Q: What does r²SCAN give for rhombohedral PbB<sub>2</sub>SiO<sub>6</sub> in R-3?
A: The ρ is 5.636 g/cm³, the average nearest-neighbour interatomic distance is 1.536 Å, the a-axis length is 4.704 Å, the unit-cell edge length c is 16.28 Å and the mean distance d<sub>avg</sub> of the 6 nearest atoms from the Si site is 1.785 Å.